{"formula": "MoHCp(CO)3 adsorbed on Mo(110) precovered with 11.4 H per nm²", "case": "lateral cell area: 1.75 nm²", "xc": "RPBE//rev-vdW-DF2", "remark": "the same calculation in rev-vdW-DF2 missed its lab check on clean surfaces; it may split as it lands", "adsorption energy E_ads (negative = bound) [eV]": -1.71}